## TlGaSeTe (C2)
revPBE results
remark: doubtful: it includes the strain energy of another functional's geometry
formation energy: -0.3 eV/atom

## InNbS<sub>4</sub> (P-6m2), +2.4% biaxial strain parallel to (0001), zero out-of-plane strain
LDA results
density of states within about 0.2 eV of the Fermi level: 1.151 states/eV per atom